low-density a-InGaZnO4 (ρ = 4.75 g/cm³), In atom (bonded to 4 O; 3.81 Å from the defect) at interstitial H (charge +1; as a hydroxyl; nearest metals Ga at 2.4 Å, In at 2.7 Å, Zn at 2.9 Å, In at 2.9 Å and Zn at 3.2 Å) / DFT-r2SCAN (remark: not checked against measurements; a learned potential made the glass; without the cell's charged background, about 0.2 eV higher per unit of positive charge; with the core hole its sign may differ) / initial-state In 1s binding-energy shift (relative to its element's mean in the defect-free film) 0.47 eV / initial-state In 1s binding-energy shift (relative to the same atom without the defect) 0.08 eV